| Crystal | Symmetry | Method | Result |
|---|---|---|---|
| NaIO3 | Pnma, No. 62 | r2SCAN meta-GGA | mean on-site interatomic force constant (IFC) for Na 53 N/m; mean on-site interatomic force constant (IFC) for I 633 N/m; mean on-site interatomic force constant (IFC) for O 215 N/m |
| CuCdAlS3 | Cm, No. 8 | r2SCAN meta-GGA | mean on-site interatomic force constant (IFC) for Cu 59 N/m; mean on-site interatomic force constant (IFC) for Cd 99 N/m; mean on-site interatomic force constant (IFC) for Al 192 N/m; mean on-site interatomic force constant (IFC) for S 155 N/m |
| LaIrO3 | Pnma | r2SCAN meta-GGA | mean on-site interatomic force constant (IFC) for La 184 N/m; mean on-site interatomic force constant (IFC) for Ir 448 N/m; mean on-site interatomic force constant (IFC) for O 181 N/m |
| KAlH4P4O14 | P-1, No. 2 | r²SCAN+rVV10 | mean on-site interatomic force constant (IFC) for K 45 N/m; mean on-site interatomic force constant (IFC) for Al 321 N/m; mean on-site interatomic force constant (IFC) for H 190 N/m; mean on-site interatomic force constant (IFC) for P 1065 N/m; mean on-site interatomic force constant (IFC) for O 420 N/m |
| CaAg2F6 | P-1, No. 2 | r²SCAN+rVV10 | mean on-site interatomic force constant (IFC) for Ag 197 N/m; mean on-site interatomic force constant (IFC) for Ca 126 N/m; mean on-site interatomic force constant (IFC) for F 92 N/m |
| Bi12SnO20 | I23, No. 197 | r2SCAN meta-GGA | mean on-site interatomic force constant (IFC) for Bi 217 N/m; mean on-site interatomic force constant (IFC) for Sn 450 N/m; mean on-site interatomic force constant (IFC) for O 149 N/m |
| Pr2O2Te | I4/mmm, No. 139 | r2SCAN meta-GGA | mean on-site interatomic force constant (IFC) for Pr 192 N/m; mean on-site interatomic force constant (IFC) for O 159 N/m; mean on-site interatomic force constant (IFC) for Te 55 N/m |
| Ba3AgUS6 | R-3c, No. 167 | r²SCAN+rVV10 | mean on-site interatomic force constant (IFC) for Ag 14 N/m; mean on-site interatomic force constant (IFC) for Ba 71 N/m; mean on-site interatomic force constant (IFC) for U 287 N/m; mean on-site interatomic force constant (IFC) for S 88 N/m |
| BiWO4F | C2/m, No. 12 | r2SCAN meta-GGA | mean on-site interatomic force constant (IFC) for Bi 187 N/m; mean on-site interatomic force constant (IFC) for W 1071 N/m; mean on-site interatomic force constant (IFC) for O 263 N/m; mean on-site interatomic force constant (IFC) for F 81 N/m |
| LuRhO3 | Pnma, No. 62 | r2SCAN meta-GGA | mean on-site interatomic force constant (IFC) for Lu 216 N/m; mean on-site interatomic force constant (IFC) for Rh 479 N/m; mean on-site interatomic force constant (IFC) for O 218 N/m |
| Cs2PuO2Cl4 | C2/m, No. 12 | r²SCAN+rVV10 | mean on-site interatomic force constant (IFC) for Cs 29 N/m; mean on-site interatomic force constant (IFC) for Pu 765 N/m; mean on-site interatomic force constant (IFC) for O 264 N/m; mean on-site interatomic force constant (IFC) for Cl 56 N/m |
| RhPTe | P213, No. 198 | r2SCAN meta-GGA | mean on-site interatomic force constant (IFC) for Rh 239 N/m; mean on-site interatomic force constant (IFC) for P 193 N/m; mean on-site interatomic force constant (IFC) for Te 214 N/m |